Calculated properties

Janus PtSSe, ultrathin sheet, 2 layers thick by r²SCAN+rVV10 (remark: doubtful) → ionization potential 4.8 eV